DFT results

Compound	Symmetry	Case	Theory	Remark	Result
bare C54-TiSi2(001)	-	tetrakis(ethylmethylamido)hafnium adsorbed, 1.57 nm² cell	optB88-vdW//r²SCAN+rVV10	not checked against measurements; includes a rearrangement of the surface; the slab has a lower form	molecular adsorption energy, E(surface + molecule) − E(surface) − E(molecule) -3.18 eV
bare TiN(100)	-	C atom (bonded to 2 O and C) of intact adsorbed acetic acid, coverage 0.86 per nm²	RPBE ΔSCF on r²SCAN+rVV10 geometries	its lab check passed, but had no case like this	C 1s binding energy (referenced to the Fermi level, calibrated to one measured line) 287.51 eV
atomic P adlayer on Al-terminated RuAl(100)	-	lateral cell area: 1.07 nm²	r²SCAN+rVV10//rev-vdW-DF2	not checked against measurements	average formation energy per adsorbed species at 16.7 per square nanometre, relative to PH3 and H2 in the gas phase -0.31 eV; average formation energy per adsorbed species at 22.3 per square nanometre, relative to PH3 and H2 in the gas phase 0.07 eV
gaseous SiH3(OEt)	-	name: ethoxysilane	binary-encounter-Bethe (BEB) theory on Hartree-Fock orbitals with an ωB97M-V threshold	not checked against measurements	total electron-impact ionization cross section Q_ion(12 eV) 0.159 Å²; total electron-impact ionization cross section Q_ion(15 eV) 0.935 Å²; total electron-impact ionization cross section Q_ion(20 eV) 3.19 Å²; total electron-impact ionization cross section Q_ion(30 eV) 6.84 Å²; total electron-impact ionization cross section Q_ion(50 eV) 9.91 Å²; total electron-impact ionization cross section Q_ion(70 eV) 10.6 Å²
pair of neutral Se and Pb atoms in vacuum	-	lowest electronic state found, positive when Pb carries the partial positive charge	scalar-relativistic r²SCAN	-	dipole at 0.8 Å internuclear separation -2.27 D; dipole at 0.9 Å internuclear separation -1.49 D; dipole at 1 Å internuclear separation -1.15 D; dipole at 1.1 Å internuclear separation -0.97 D; dipole at 1.2 Å internuclear separation -0.89 D; dipole at 1.3 Å internuclear separation -0.81 D
amorphous HfO2 with 6.7 OH per nm²	-	reaction Hf(NMe2)4 → HfC8H24N4(H)* (in which the surface's O-H bond parts, with what it took from the surface in brackets; Hf(NMe2)4 = tetrakis(dimethylamido)hafnium) at a full inhibitor layer of pivalic acid (bound by tBuCOOH + OH* → C5H9O2* + H2O; 3.3 per nm²), 1.19 nm² cell, gas at 10 Pa	transition-state theory on HSE06-D3(BJ)//r²SCAN+rVV10	not checked against measurements; an unconfirmed saddle; one patch of a glass that a learned potential made; with estimated vibrations	log10 of the rate constant from the adsorbed state in s⁻¹ at 250 °C -8.4
gas-phase dissociation BMe2(OH2)⁻ (in loosely held pieces) → BMe2⁻ + H2O	-	-	ωB97M-V//ωB97X-D3(BJ)	not checked against measurements	dissociation energy at 0 K 0.66 eV
aluminium arsenide	-	W_i defect	DD-RSH-CAM	a lower state may be missing; spin-orbit coupling matters here, and is left out; less sure for a partly filled d or f shell; this method missed its lab check	(+2/+1) charge transition level above the VBM 0.65 eV; (+2/+1) charge transition level below the CBM 1.58 eV; (+1/0) charge transition level above the VBM 1.20 eV; (+1/0) charge transition level below the CBM 1.03 eV
non-crystalline In–Ga–Zn oxide with [In]:[Ga]:[Zn] = 1:1:4	-	Zn atom (bonded to 3 O and 1 H; to 4 O without the defect; 1.67 Å from the defect) at an O vacancy holding one H (charge -1; as H on metal; the missing O was bonded to 1 Ga and 2 Zn; nearest metals Zn at 1.6 Å, Zn at 1.7 Å, Zn at 2.1 Å, Zn at 2.2 Å and Zn at 3.3 Å)	HSE06 on r²SCAN geometries	such values missed their lab check; a learned potential made the glass; it may ionize in a larger cell; metals trap two of the electrons, and in HSE06 such forms are almost never as stable as charge +1; includes a lasting rearrangement of the glass	⁶⁷Zn NMR quadrupolar coupling parameter C_Q 42.1 MHz
ReOF3⁻ formation by electron attachment to gas-phase ReO2F3 with loss of a neutral oxygen atom	-	-	ωB97M-V//ωB97X-D3(BJ)	not checked against measurements; far from the other functionals	thermodynamic threshold (T = 0 K) 2.37 eV
tetragonal lead(II) titanate	-	Cl_i defect, chemical potentials referenced to the elemental phases	rev-vdW-DF2 with HSE06 band edges	a lower state may be missing; the guest may have taken a host atom's site; not checked against measurements	formation energy with the Fermi level at midgap 1.94 eV; favoured charge state with the Fermi energy at the middle of the band gap -1 e
amorphous SiO2 film surface with an areal OH density of 4.1/nm²	-	tetraisopropoxohafnium adsorbed on a full inhibitor layer of (dimethylamino)trimethylsilane (bound by SiMe3(NMe2) + H* → SiC3H9* + C2H7N; 2.8 per nm²), less one molecule per cell,, slab cell with a surface area of 1.45 nm²	transition-state theory on r²SCAN+rVV10	not checked against measurements; crowded by its periodic images; one patch of a glass that a learned potential made; the slab has a lower form; with estimated vibrations	Arrhenius activation energy Ea,des for desorption of the intact molecule, T = 250 °C 0.78 eV; log10 of the attempt frequency for molecular desorption in s⁻¹ at 250 °C 19.9; lg(k_des/s⁻¹), molecular desorption, T = 150 °C 10.6; lg(k_des/s⁻¹), molecular desorption, T = 250 °C 12.4
InGaZnO4 (amorphous, quench rate = 270 K/ps)	-	Ga atom (bonded to 4 O; 3.58 Å from the defect) at an O vacancy (charge 0; the missing O was bonded to 1 In, 1 Ga and 1 Zn; nearest metals Ga at 1.6 Å, In at 2.4 Å, Zn at 2.5 Å, Zn at 2.8 Å and In at 3.0 Å)	LAK on r²SCAN geometries	such values missed their lab check; a learned potential made the glass; it may ionize in a larger cell	⁷¹Ga quadrupolar coupling constant C_Q 22.5 MHz
elemental silicon	-	(B_Si–Pt_Si) defect complex, charge -1, Cs symmetry, local vibrational mode: the 2nd highest of 3	DFT-r2SCAN	less sure, as it changed much in a smaller cell	harmonic vibrational frequency shift on substituting ¹⁰B for the defect's ¹¹B 16.3 cm⁻¹
cleavage of hydrogen from surface-bound CH3C(CH2)CH3, with CH3C(CH)CH3 and H both staying adsorbed, on TaSi2(10-12) terminated by silicon	-	-	rev-vdW-DF2	not checked against measurements	ΔE of reaction with adsorbates at infinite separation -0.16 eV
Ca-substituted perovskite SrTiO3 (4 Ca on Sr sites per 8 formula units)	-	one quasi-random cell, (001) film at +2% biaxial strain, space group Pm	DFT-PBEsol	not checked against measurements; for one orientation of the dopants	average biaxial stress (+ tensile, − compressive) 3.3 GPa
gaseous FeCpEt(CO)⁻	-	doublet, rearranged, anion of: carbonyl(cyclopentadienyl)(ethyl)iron	ωB97X-D3(BJ)	-	ZPE 4.237 eV
gas-phase dissociation Nb(OMe)3 → Nb(OMe)2 + OCH3	-	-	ωB97M-V//ωB97X-D3(BJ)	not checked against measurements	bond dissociation energy D_0 4.16 eV
(0001) surface of wurtzite CoO bearing 5.7 bridging OH groups per square nanometre, representing cobalt native oxide	-	aniline adsorbed, 1.40 nm² supercell, gas pressure 10 Pa	transition-state theory on HSE06-D3(BJ)//r²SCAN+rVV10	not checked against measurements; includes a rearrangement of the surface	log₁₀ of the equilibrium fractional surface coverage of the undissociated molecule at 250 °C, reactions excluded -0.4
H2S/IrO2(110) adsorption system with a bare substrate	-	non-dissociative adsorption, θ = 0.83 nm⁻²	vdW-DF2	the same calculation in r2SCAN+rVV10 missed its lab check; the thin slab distorts; at best metastable, as a reacted form is lower in r2SCAN+rVV10	adsorption energy (negative if bound) -1.63 eV
[MoO2(C6H6O7)(OH)]⁻ anion in water	-	octahedral, singlet, ligand bound by 1 alcohol O and 2 carboxyl O, protonated at carboxyl O ×2; ligand, in any protonation state: citrate	ωB97M-V/SMD//B3LYP-D4 with 12 explicit outer waters	-	total intrinsic atomic orbital (IAO) charge on the outer waters -0.10 e
one CO2 molecule on free-standing monolayer h-BN with a triangular nine-atom hole (six B and three N) whose 9 rim atoms each carry one H	-	-	r²SCAN+rVV10	r2SCAN+rVV10 missed its lab check on the few such cases measured	physical adsorption energy (negative = energetically favorable) -0.300 eV; energy difference between the permeation transition state and the physisorbed state 0.203 eV
Li_i (intralayer) in free-standing monolayer 2H-MoTe2	-	-	dielectric-dependent range-separated hybrid r²SCAN	the same atoms are lower as another defect; such values missed their lab check	(+1/0) charge transition level above the VBM 0.11 eV; (+1/0) charge transition level below the CBM 1.79 eV; CTL (+1/0) w.r.t. vacuum -5.29 eV; (0/-1) charge transition level above the VBM 1.46 eV; (0/-1) charge transition level below the CBM 0.44 eV; CTL (0/-1) w.r.t. vacuum -3.94 eV
aluminium nitride	-	(O_N–V_Al) defect complex, lowest-energy configuration for each charge state	DFT-r2SCAN	not checked against measurements	algebraically smallest eigenvalue of Pij, the elastic dipole tensor, in the -2 charge state with EF at the valence-band edge (positive if the crystal expands) -10.6 eV; elastic dipole P_mid (intermediate eigenvalue, positive for outward expansion of the crystal), charge -2, EF = VBM 12.3 eV; P_max(q = -2, EF = E_VBM), largest eigenvalue of the elastic dipole tensor (positive = expansion) 14.1 eV
gaseous SiH3Br	-	name: bromosilane	ωB97M-V//ωB97X-D3(BJ)	not checked against measurements; the ion is at best metastable	EA_ad -0.04 eV; first VDE of the corresponding monoanion 1.98 eV
bcc Mo Σ57 (558)[1-10] symmetric tilt grain boundary	-	-	DFT-PBEsol	not checked against measurements	work of separation (W_sep) 5.02 J/m²
β-Si3N4(0001) with 6.0 OH and 6.0 NH per nm²	-	etch step (*N)2(*NH)Si(OH) + HCl(g) → (*N)2(*NH)SiCl + H2O(g) (HCl replacing OH), 1.50 nm² cell	r²SCAN+rVV10	not checked against measurements; the surface is metastable, as it has a lower form	adsorption energy of the pre-reaction complex (negative if exothermic) -0.37 eV; ΔE_rxn with reactants and products at infinite separation 0.33 eV; reaction energy from separated reactants to adsorbed products -0.16 eV; desorption energy of the gas-phase product 0.49 eV
pair of neutral N and Al atoms in vacuum	-	lowest electronic state found, unrestricted calculation	scalar-relativistic Hartree-Fock	unlike r2SCAN's	excess of α over β electrons at an interatomic distance of 0.125 Å 2
BeTa2	I4/mcm	(001) surface orientation, [100] transport direction, no grain boundaries, purely diffuse surface scattering	r²SCAN + a Boltzmann size-effect model	not checked against measurements; its bulk resistivity comes from a calculation that missed its lab check	resistivity of a 5 nm wide square wire at 295 K 60.2 micro-ohm cm; resistivity of a 10 nm wide square wire at 295 K 47.7 micro-ohm cm; resistivity of a 20 nm wide square wire at 295 K 41.6 micro-ohm cm
non-crystalline In–Ga–Zn oxide with [In]:[Ga]:[Zn] = 2:1:1	-	In atom (bonded to 6 O; 2.99 Å from the defect) at interstitial H (charge -1; as a hydroxyl; nearest metals In at 2.5 Å, In at 2.7 Å, Zn at 2.7 Å, In at 2.8 Å and Ga at 3.0 Å)	DFT-r2SCAN	such values missed their lab check, which had only other elements; a learned potential made the glass; metals trap two of the electrons, and in HSE06 such forms are almost never as stable as charge +1; includes a lasting rearrangement of the glass	quadrupole coupling constant C_Q of ¹¹⁵In 95 MHz; asymmetry parameter η of the electric field gradient tensor 0.52
titanium monosulphide	P-6m2	geometry optimized at the r²SCAN level	LAK + Boltzmann transport with a constant mean free path	the same calculation in r2SCAN missed its lab check; a component's sign depends on the scattering that is assumed	ordinary Hall coefficient R0 at 295 K in a weak field parallel to a (negative for electron-like carriers) 48.4 ×10⁻¹⁰ m³/C; ordinary weak-field Hall coefficient at 295 K with the field along the c axis (negative for electron-like carriers) 2.41 ×10⁻¹⁰ m³/C; directionally averaged low-field Hall coefficient R0 at T = 295 K 33.1 ×10⁻¹⁰ m³/C
monoclinic (P21/c) HfO2 with N on 3.12% of the anion sites and compensating vacancies on 1.56% of the O sites	-	clamped to the polar phase's (111) plane at +2% biaxial strain, in its own lowest orientation, Hf32O61N2 cell	r²SCAN+rVV10	-	mean BEC of Hf 5.12 e; mean BEC of N -3.06 e; mean BEC of O -2.58 e